crystal & space group & functional & remark & formation energy [eV/atom] \\
\hline
TiIrRuSn & I-4m2 & GGA-PBEsol & - & -0.56 \\
Cu2HgBr2I2 & #1 & r2SCAN meta-GGA & - & -0.47 \\
GaBiIn2S6 & #8 & r²SCAN+D3(BJ) & - & -0.68 \\
MgZnGaAl2 & I4mm & GGA-PBEsol & - & -0.05 \\
Ti6In2N & #123 & DFT-LDA & - & -0.72 \\
CdZrZnSn & #47 & GGA-PBEsol & - & -0.31 \\
SrCu4Ag & #160 & GGA-PBEsol & - & 0.06 \\
Cs2N3Br & P4/mbm & PET-OMat-S (machine-learned potential) & - & -0.80 \\
WNi3 & #221 & MACE-MPA-0 (machine-learned potential) & - & 0.09 \\
K4H2SeSI2 & Pm & GGA-PBEsol & - & -1.09 \\
GaSiO3 & #162 & r2SCAN meta-GGA & - & -2.46 \\
TiCuGeSi & #129 & HSE06 hybrid DFT & - & -0.38 \\
CaAuGaAl2 & #107 & GGA-PBEsol & - & -0.58 \\
Cd5S2Te3 & #119 & LAK & - & -0.72 \\
Hf4NiCu & #123 & SevenNet-0 (machine-learned potential) & - & -0.23 \\
ZrMoTiTe6 & #146 & BEEF-vdW & - & -0.51 \\
Mg5CdTe6 & #6 & HSE06 hybrid DFT & - & -0.97 \\
ScPt2Ni & #123 & SCAN & doubtful: it includes the strain energy of another functional's geometry & -1.04 \\
InGeTe & #166 & r2SCAN meta-GGA & doubtful: it includes the strain energy of another functional's geometry & -0.28 \\
Li4AgCl5 & #160 & vdW-DF-C09 & - & -1.74 \\
Ge3Sn & C2/m & r2SCAN meta-GGA & - & 0.04 \\
KAuS & #63 & GGA-PBEsol & - & -0.73 \\
Zn5OSe4 & I-4m2 & DFT-LDA & - & -0.79 \\
LaB2C2 & P4/mbm & SCAN & - & -0.57 \\